- sinoite (disilicon dinitride oxide), Al-for-Si substitution neighboring a H interstitial, charge +1, spin 1/2, about C1 symmetry, nucleus: Al with 1 O at 1.68 Å and 3 N at 1.78 to 1.93 Å, part of the defect, 1.88 Å from the atom with the most spin: DD-PBE0 on HSE06 geometries (remark: the isotropic part lacks core polarization) isotropic ²⁷Al hyperfine coupling a -24.1 MHz, axial ²⁷Al hyperfine coupling b (A∥ = a + 2b) 0.52 MHz